Simulation summary

The B_{Mg}-Sc_{Mg} associate in cubic magnesium monoxide (MgO) (Fm3̄m) (charge -1, spin 1/2, about Cs symmetry, nucleus: Mg with 6 O at 2.01 to 2.40 Å and 1 B at 2.33 Å, 2.33 Å from the atom with the most spin, mean of 2 alike) was studied in hybrid DFT (HSE06) (remark: the isotropic part lacks core polarization), where its isotropic HFCC of magnesium-25 equals -5.69 MHz and its anisotropic ²⁵Mg hyperfine coupling constant b (A∥ = a + 2b) equals -0.67 MHz.